Computed values

Crystal  Symmetry  System  Theory  Remark  Result
orthorhombic hafnium oxide  Pca2$_{1}$  N-on-O substitution adjacent to a F-on-O substitution, charge -1, spin 1/2, on the O site with 3 Hf at a mean 2.10 Å and the O site with 4 Hf at a mean 2.18 Å, about C1 symmetry, nucleus: O with 3 Hf at 2.03 to 2.15 Å, 2.15 Å from the atom with the most spin  r2SCAN on HSE06 geometries  this charge is never the stable one; the electron may be partly the host's own; in a test radical the isotropic part was over 25% off the all-electron value  isotropic ¹⁷O hyperfine coupling a -18.8 MHz; axial ¹⁷O hyperfine coupling b (A∥ = a + 2b) -5.46 MHz
rutile TiO2  P42/mnm  Co on Ti's site, charge +1, spin 1, about C1 symmetry, nucleus: O with 3 Ti at 1.93 to 1.98 Å, 2.81 Å from the atom with the most spin  PBEsol on HSE06 geometries  this charge is never the stable one  isotropic ¹⁷O hyperfine coupling a -1.97 MHz; axial ¹⁷O hyperfine coupling b (A∥ = a + 2b) -2.00 MHz; quadrupole coupling eQVzz/h of ¹⁷O 1.27 MHz; net spin on the atom (in its Voronoi cell) 0.025 electrons
tetragonal zirconium silicate  I4$_{1}$/amd  Y-on-Zr substitution adjacent to an Y-on-Zr substitution, charge -1, spin 1/2, about Cs symmetry, nucleus: O with 1 Si at 1.68 Å and 2 Y at 2.34 to 2.47 Å, with the most spin  DFT-HSE06  -  isotropic ¹⁷O hyperfine coupling a -43.1 MHz; axial ¹⁷O hyperfine coupling b (A∥ = a + 2b) -118 MHz; quadrupole coupling eQVzz/h of ¹⁷O -13.6 MHz; field-gradient asymmetry η 0.46; net spin on the atom (in its Voronoi cell) 0.784 electrons; net s spin on the atom (in its PAW sphere) 0.011 electrons
α-alumina  -  Ga-on-Al substitution adjacent to a C-on-O substitution, charge +3, spin 1/2, about C1 symmetry, nucleus: O with 4 Al at 1.85 to 2.01 Å, 2.49 Å from the atom with the most spin  PBEsol on HSE06 geometries  -  isotropic ¹⁷O hyperfine coupling a -14.0 MHz; axial ¹⁷O hyperfine coupling b (A∥ = a + 2b) -7.39 MHz; quadrupole coupling eQVzz/h of ¹⁷O 2.65 MHz; net spin on the atom (in its Voronoi cell) 0.046 electrons
α-quartz silica  P3$_{2}$21  Te-on-O substitution, charge +1, spin 1/2, about C1 symmetry, nucleus: O with 2 Si at 1.62 to 1.63 Å, 3.13 Å from the atom with the most spin  r2SCAN on HSE06 geometries  in a test radical the isotropic part was over 25% off the all-electron value  isotropic ¹⁷O hyperfine coupling a -5.70 MHz; axial ¹⁷O hyperfine coupling b (A∥ = a + 2b) -3.32 MHz
cubic Y2O3  Ia-3  interstitial H next to interstitial H, charge -1, spin 1/2, about C3 symmetry, nucleus: O with 4 Y at 2.26 to 2.35 Å and 1 H at 2.40 Å, 2.4 Å from the atom with the most spin, mean of 3 alike  PBEsol on HSE06 geometries  this charge is never the stable one  isotropic ¹⁷O hyperfine coupling a -15.9 MHz; axial ¹⁷O hyperfine coupling b (A∥ = a + 2b) -13.6 MHz; quadrupole coupling eQVzz/h of ¹⁷O -1.16 MHz; net spin on the atom (in its Voronoi cell) 0.086 electrons
hexagonal La2O3  P-3m1  Ge on La's site next to N on O's site, charge +3, spin 1/2, on the O site with 4 La at a mean 2.39 Å, about C1 symmetry, nucleus: O with 1 N at 1.35 Å and 5 La at 2.76 to 3.17 Å, 1.35 Å from the atom with the most spin  DD-PBE0 on HSE06 geometries  -  isotropic ¹⁷O hyperfine coupling a -27.9 MHz; axial ¹⁷O hyperfine coupling b (A∥ = a + 2b) -51.9 MHz; quadrupole coupling eQVzz/h of ¹⁷O -11.1 MHz; net spin on the atom (in its Voronoi cell) 0.298 electrons
m-zirconia  -  Hf-on-Zr substitution adjacent to a Ge-on-Zr substitution, charge +1, spin 1/2, about C1 symmetry, nucleus: O with 3 Zr at 2.15 to 2.27 Å and 1 Hf at 2.26 Å, 2.52 Å from the atom with the most spin  DFT-HSE06  -  isotropic ¹⁷O hyperfine coupling a -5.53 MHz; axial ¹⁷O hyperfine coupling b (A∥ = a + 2b) -4.04 MHz; quadrupole coupling eQVzz/h of ¹⁷O -0.68 MHz; field-gradient asymmetry η 0.85; net spin on the atom (in its Voronoi cell) 0.020 electrons; net s spin on the atom (in its PAW sphere) 0.001 electrons